crystal  symmetry  theory  net spin moment [μB per atom]
Ti4ZnC3  P63/mmc  DFT (r2SCAN)  0.00
PtAgBi2  P-3m1  r²SCAN+rVV10  0.00
LaVSb3  Pbcm  r²SCAN+rVV10  0.00
SrCu2Zn9  I41/amd  DFT (r2SCAN)  0.00